First-principles data

Compound & System & Method & Remark & ¹¹⁵In C_Q magnitude (mean of the 6 sites with 4 O neighbors) [MHz] & ¹¹⁵In C_Q magnitude (mean of the 3 sites with 5 O neighbors) [MHz] \\
\hline
a-InGaZnO$_4$ (low density, 4.75 g/cc) & metal with a share of the trapped electrons at interstitial H (charge -1; with two electrons trapped on metals) & DFT-r2SCAN & such values missed their lab check, which had only other elements; a learned potential made the glass; some sites may ionize in a larger cell; some sites include a lasting rearrangement of the glass; most sites are probably less stable than at charge +1 & 278 & 234 \\